* amorphous SiO2 with an areal OH density of 4.1 groups/nm², reaction O-H* + O-SiHCl2* → (O)2SiHCl* + HCl (later ligand exchange; following O-H* + SiHCl3 → O-SiHCl2* + HCl; the grafted Si is bonded to one O of the surface), 1.45 nm² simulation cell: r²SCAN+rVV10 (remark: this method missed its lab check on barriers; one patch of a glass that a learned potential made) activation barrier 1.07 eV, reverse barrier (from the adsorbed products) 1.13 eV, overall barrier (largest rise from any state to a later one, desorption included) 1.07 eV
* Si(100)-(2×1) with two H per dimer, one on each dimer atom, reaction Si-H* + Ru(tmm)(CO)3 → Si-Ru(CO)3(tmm·H)* (Ru(tmm)(CO)3 = tricarbonyl(trimethylenemethane)ruthenium), 1.18 nm² periodic slab model: optB88-vdW//r²SCAN+rVV10 (remark: r2SCAN+rVV10 missed its lab check on barriers; from a constrained structure, not a true saddle) activation barrier (from the adsorbed state) 1.59 eV, transition-state energy (relative to the separated reactants) 1.08 eV